When the Pt2NiSi4 (11-20) surface in R-3m (9.4 Å film) is calculated with vdW-DF-cx, the DOS within ~0.2 eV of EF is 0.439 states/eV per atom.
We ran HSE12s on the Sr7Ca3 (001) surface in P-1 (10.2 Å film) and found that its DOS within ~0.2 eV of EF is 1.154 states/eV per atom.
We ran PBEsol on Ba5AuAg4 in P4/mmm and found that its DOS within ~0.2 eV of EF is 0.853 states/eV per atom.
We ran r2SCAN on the ZrIrPtZn (100) surface in I-4m2 (4.1 Å film) and found that its DOS within ~0.2 eV of EF is 0.508 states/eV per atom.
When the (010) surface of WAs2 in Cmc21 (11.7 Å film) is calculated with rev-vdW-DF2, the DOS within ~0.2 eV of EF is 0.451 states/eV per atom.
When the (010) surface of HfNb2B4 in Immm (8.3 Å film) is calculated with HSE06, the DOS within ~0.2 eV of EF is 0.413 states/eV per atom.
We ran LDA on the (110) surface of Y4HfN5 in I4/m (21.3 Å film) and found that its DOS within ~0.2 eV of EF is 0.152 states/eV per atom.
When the YIr2B2 (010) surface in Fddd (4.6 Å film) is calculated with PBEsol, the DOS within ~0.2 eV of EF is 0.681 states/eV per atom.
When NbSi in P213 is calculated with r2SCAN+rVV10, the DOS within ~0.2 eV of EF is 0.450 states/eV per atom.
When the Ni5Al (10-10) surface in P-62m (14.9 Å film) is calculated with HSE06, the DOS within ~0.2 eV of EF is 0.238 states/eV per atom, the spin polarization near the Fermi level is -1.34 % and the maximum local spin moment is 0.908 μB.
We ran HSEsol on Sc5Ag4In in P4/mmm and found that its DOS within ~0.2 eV of EF is 0.553 states/eV per atom.
We ran LDA on the Ag2Cu3 (100) surface in P4/mmm (9.7 Å film) and found that its DOS within ~0.2 eV of EF is 0.328 states/eV per atom.